slab of Pca2_1 Hf0.5Zr0.5O2(111) in contact on both sides with the (111) surface of short-circuited platinum electrodes, 6 cation planes thick, ordered alloy, fcc Pt strained to fit the film, abrupt single-domain model, polarization counted from cubic fluorite, with 1/2 H added for each outermost cation at its top interface, polarized toward the top interface, at the interface that the polarization points toward | r2SCAN+rVV10 (remark: not checked against measurements; an electrode reconstructed) | areal density of contacts from the film's H to the electrode's Pt: 6.6 per nm² | shortest length of contacts from the film's H to the electrode's Pt: 1.77 Å | mean length of contacts from the film's H to the electrode's Pt: 1.83 Å | areal density of contacts from the film's O to the electrode's Pt: 4.4 per nm² | shortest length of contacts from the film's O to the electrode's Pt: 2.10 Å | mean length of contacts from the film's O to the electrode's Pt: 2.13 Å